crystal; space group; system; theory; remark; DOS within ~0.2 eV of E_F [states/eV per atom]
BaCuAlSi₂; I-4m2, no. 119; (100) slab, 6.5 Å film; DFT-LDA; doubtful: the average over energy may be far from the value at the Fermi level itself, and can even change the other way; 0.398
Ta₅Nb₄Pd; P4/mmm, no. 123; (101) slab, 12.8 Å film; r²SCAN+SOC; -; 0.967
Hf2ZrC2N; P-3m1; (11-20) surface, 6.5 Å film; GGA-PBEsol; -; 0.472
CoNbGe₂; P4/nmm, no. 129; (100) slab, 12.9 Å film; GGA-PBEsol; -; 0.631
MoRh₃Zn₂; P4/mmm, no. 123; (101) slab, 10.9 Å film; r²SCAN+SOC; -; 0.669
PdAu4In; C2/m; -; r²SCAN; -; 0.291
Hf2Ir; I4/mmm; (001) surface, 15.6 Å film; MVS; -; 0.657
Ag₂V₃S₆Se; P-62m, no. 189; (10-10) slab, 4.7 Å film; HSE; -; 0.221
Nb₅Pd₂; I4/mmm, no. 139; -; r²SCAN; -; 0.862
RuIrPd; P3m1; (11-20) surface, 8.1 Å film; DFT-LDA; -; 1.348
Ni₇In₃; C2/m, no. 12; -; HSE; -; 0.317
TiIn; Pmma, no. 51; (001) slab, 10.2 Å film; HSEsol; -; 0.880